First-principles data

At the r2SCAN level, Ba3Ni17Ga10 (space group R-3m) shows an E_f of -0.29 eV atom⁻¹.